Calculated properties

compound & functional & remark & ΔH_rxn at 298 K [kJ mol⁻¹] \\
\hline
gas-phase ligand-exchange reaction NbBr5 + AlCl3 → NbBr4Cl + AlBrCl2 & PW6B95-D3(BJ)//ωB97X-D3(BJ) & not checked against measurements & 2.9 \\